{"formula": "clean TiN(100)", "case": "reaction C4H12NSi* → CH3* + C3H9NSi* at a full inhibitor layer of bis(dimethylamino)dimethylsilane (bound by SiMe2(NMe2)2 → SiC4H12N* + C2H6N*; 1.1 per nm²), cell footprint 1.78 nm²", "xc": "optB88-vdW//r2SCAN+rVV10", "remark": "r2SCAN+rVV10 missed its lab check on layers' densities and losses", "activation energy [eV]": 1.75}